DFT results

Formula  Symmetry  Case  Theory  Remark  Result
Ti2VSi2Ge  Cmmm  (100) facet, 10.6 Å slab  HSE06 hybrid DFT  -  average DOS within approximately ±0.2 eV of the Fermi level 0.423 states/eV per atom
Hg2Zn5S6Se  Cm  -  mBEEF  doubtful: it includes the strain energy of another functional's geometry  E_f -0.66 eV/atom
Ta3Mo5C4N4  Cm  B-for-C substitution (site 3 of 3), site fraction 1/8  r2SCAN meta-GGA  -  average DOS within approximately ±0.4 eV of the Fermi level 0.318 states/eV per atom
MgHg2Te3  Imm2  -  PET-MAD-S 1.6+D3(BJ) (machine-learned potential)  -  bulk modulus B 40 GPa
Sc4SbTe3  I4/mmm  (100) facet, 14.5 Å slab  r2SCAN meta-GGA  -  γ_surf 0.39 J/m²
Na4TlI5  Immm  (010) surface, 6.6 Å film  HSE06 hybrid DFT  -  ionisation energy 6.30 eV
CaIr2GaSi  P4/nmm  (100) facet, 6.2 Å slab  HSE06 hybrid DFT  doubtful: it includes the strain energy of another functional's geometry  γ_surf 1.59 J/m²
Zr2PdNiCu2Ga2  P-4m2  neutral vacant Ni site, relative to the pure elements, supercell of 32 atoms  HSE06 hybrid DFT  doubtful: it includes the strain energy of another functional's geometry  formation energy E_f 1.33 eV
YAuSi  P6_3/mmc  neutral vacant Y site, relative to the pure elements, supercell of 24 atoms  rev-vdW-DF2  doubtful: it includes the strain energy of another functional's geometry  formation energy E_f 4.31 eV
orthorhombic RuB2  -  (100) facet, 7.1 Å slab  r2SCAN meta-GGA  -  workfunction 4.91 eV
Al5Se8  -  (001) film, about 10 Å thick  HSE06 hybrid DFT  -  average DOS within approximately ±0.2 eV of the Fermi level 0.212 states/eV per atom
AuCoF6  P-1  -  rVV10  -  E_f -1.49 eV/atom